First-principles data

| Formula | Case | Functional | Remark | Quadrupole coupling C_Q of ¹⁷O [MHz] |
|---|---|---|---|---|
| InGaZnO<sub>4</sub> (amorphous, quench rate = 3 K/ps) | O atom (bonded to 1 In and 3 Ga; to 1 In and 2 Ga without the defect; 2.88 Å from the defect) at interstitial H (charge -1; as a hydroxyl; nearest metals In at 2.3 Å, Ga at 2.5 Å, In at 2.5 Å, Ga at 2.8 Å and Zn at 3.0 Å) | LAK on r²SCAN geometries | such values missed their lab check; a learned potential made the glass; metals trap two of the electrons, and in HSE06 such forms are almost never as stable as charge +1 | 1.71 |